1. Mo(NH)(CO) adsorbed on the Mo/N-terminated (001) surface of β-Mo2N: optB88-vdW//rev-vdW-DF2 (remark: the same calculation in rev-vdW-DF2 missed its lab check) formation energy with Mo(s), CH4(g), H2O(g), NH3(g) and H2(g) as reference species 1.18 eV